First-principles data

At the r2SCAN+rVV10 level, VCs$_3$S$_4$ in Pnma shows a valence-band separation E$_{v1}$ − E$_{v2}$ of 0.00 eV. According to r2SCAN+rVV10 shifted to the HSE06 gap, KLi2NpBr6 in R3 has a n$_∞$ of 1.76, a high-frequency relative permittivity of 3.10, an index of refraction n for 589 nm light of 1.79, a Δn(λ → ∞) of 0.003, a birefringence Δn at 589 nm of 0.006 and an Abbe number V$_d$ of 38. At the r2SCAN+rVV10 level, ClI2U in Cmcm shows a width of the fully spin-polarized energy window below the VBM of 2.02 eV and an absolute difference between majority- and minority-spin CBM energies of 0.72 eV. According to DFT-r2SCAN, La$_2$ON in P-3m1 has an imaginary dielectric function ε$_2$ (interband only) at 0.5 eV of 0.00, an imaginary dielectric function ε$_2$ (interband only) at 0.75 eV of 0.15, an imaginary dielectric function ε$_2$ (interband only) at 1 eV of 0.60, an imaginary dielectric function ε$_2$ (interband only) at 1.25 eV of 1.7, an imaginary dielectric function ε$_2$ (interband only) at 1.5 eV of 3.0 and an imaginary dielectric function ε$_2$ (interband only) at 2 eV of 4.4.